First-principles data

Pt1 S2 Sn1 Te2 (No. 2) by rev-vdW-DF2 → mixing energy relative to SnPtTe4 and SnPtS4 in the C2/m structure 40.70 meV/atom